- orthorhombic alpha-CuSCN, on the r2SCAN structure: CAM-B3LYP theoretical energy gap 6.60 eV; vs measured: CuSCN (phase not stated): band gap 3.4 eV